| Formula | Symmetry | Theory | 400–700 nm absorption cross section per volume of a sphere in water in the small-particle limit [μm²/μm³] | 700–1350 nm absorption cross section per volume of a sphere in water in the small-particle limit [μm²/μm³] |
|---|---|---|---|---|
| ZrRh6Ge3P | P-6m2 | r2SCAN meta-GGA | 12 | 3.9 |
| monoclinic NbZr<sub>5</sub>N<sub>6</sub> | C2/m | r2SCAN meta-GGA | 55 | 1.3 |
| tetragonal PtRh<sub>2</sub>Fe | I-4m2 | r2SCAN meta-GGA | 8.1 | 2.5 |
| monoclinic Zn<sub>11</sub>PtCa | C2/m | r2SCAN meta-GGA | 14 | 2.8 |
| hexagonal InAuNb<sub>4</sub>C<sub>2</sub> | P-6m2 | r2SCAN meta-GGA | 12 | 4.3 |
| RbCuZrTe2S | Cmcm | r2SCAN+rVV10 | 14 | 3.4 |
| rhombohedral Ga<sub>8</sub>Pt<sub>6</sub>Ge | R-3 | r2SCAN meta-GGA | 13 | 4.7 |
| orthorhombic CuPd<sub>4</sub>Fe | Cmmm | r2SCAN meta-GGA | 15 | 3.5 |
| orthorhombic AlZn<sub>2</sub>Sr | Cmcm | r2SCAN meta-GGA | 14 | 6.1 |
| TiPt7 | I4/mmm | r2SCAN meta-GGA | 10 | 2.5 |
| tetragonal Ag<sub>6</sub>MgSb | P4/mmm | r2SCAN meta-GGA | 19 | 3.5 |
| tetragonal Ru<sub>2</sub>YbSi<sub>2</sub> | I4/mmm | r2SCAN meta-GGA | 19 | 7.6 |